{"compound": "InGaPSb", "space_group": "P3m1", "system": "on the lattice of InGaAsSb", "method": "PET-OMAD-S (machine-learned potential)", "elastic constant C44 [GPa]": 21.38, "Poisson's ratio (Hill average)": 0.259, "longitudinal speed of sound in a polycrystal [km/s]": 3.836, "transverse speed of sound in a polycrystal [km/s]": 2.188, "elastic Debye temperature [K]": 237.2}
{"compound": "BiSbSeTe2", "system": "sheet", "method": "DFT (PBE)", "energy of formation [eV/atom]": -0.23}
{"compound": "Ni2 Pd1 Pt1", "space_group": "No. 47", "method": "DFT (PBEsol)", "remark": "doubtful", "mean Fermi velocity [10⁵ m/s]": 2.387}
{"compound": "Mn2 Ni1 Pd1", "space_group": "No. 47", "system": "on the lattice of Mn2PtPd", "method": "r2SCAN meta-GGA", "net moment [μB/atom]": 0.00}
{"compound": "Ni3Cu3Sn2", "space_group": "R-3m", "method": "DFT (PBE)", "energy of formation [eV/atom]": -0.05}
{"compound": "Mo2Se3Te", "space_group": "P3m1", "system": "-1.5% biaxial strain in the (0001) plane", "method": "MACE-MPA-0+D3(BJ) (machine-learned potential)", "volume [Å³/atom]": 20.9}
{"compound": "SnGe2SiO8", "space_group": "Imm2", "system": "at 4 GPa", "method": "r2SCAN meta-GGA", "volume [Å³/atom]": 9.5}
{"compound": "S2 Se3 Te3 Zr4", "space_group": "No. 156", "method": "r2SCAN+rVV10", "volume [Å³/atom]": 26.9}